{"compound": "trigonal hafnium zirconium lead arsenide (HfZr3Pb2As2)", "space_group": "No. 156", "method": "optB88-vdW", "DOS near E_F (about ±0.2 eV) [states/eV per atom]": 0.742}
{"compound": "hexagonal La-Cd-Pb compound LaCdPb", "space_group": "No. 186", "method": "AM05", "DOS near E_F (about ±0.2 eV) [states/eV per atom]": 0.627}